Calculated properties

formula	symmetry	system	theory	remark	relaxed ΔW_sep per Cr atom (bulk-to-surface E_seg, negative if embrittling) [eV]	relative change in relaxed cleavage energy compared with the pristine crystal [%]
Ir	Fm-3m	cleavage through a sheet of Cr on Ir sites in the (111) plane, 3.91 Cr per nm² or 1 per 4 primitive cells of the plane, neutral cell, cut between atomic planes 2.22 Å apart	r2SCAN+rVV10 on r2SCAN geometries	the same calculation in r2SCAN missed its lab check; r2SCAN probably overstates the clean faces' magnetism	0.23	2.4